First-principles data

GGA-PBEsol predicts that ordered ZnS₀.₆Se₀.₄ (Cm, #8) has a calculated energy gap of 1.48 eV. WC gives a sheet of As₂Te₃ (under an in-plane biaxial strain of +1.2%) an EA of 4.24 eV. HSE06@PBE predicts that Sb₃As₅O₁₂ (P1, #1) has a calculated energy gap of 4.34 eV. MACE-MPA-0 (machine-learned potential) predicts that NaBiO₃ (R3c, #161) has a formation energy per atom of -1.25 eV atom⁻¹.